According to r²SCAN+U, the (10-11) surface of Ca4MnF10 (space group R-3m) (ending in F over F, Ca, F, Ca, F, F and Mn, from the bulk band edges) has an electron affinity of 2.2 eV.
At the r²SCAN+U level, Ti3O5(100) (space group P2/c) (top layer O, then Ti and O, from the bulk band edges) shows an electron affinity of 3.3 eV.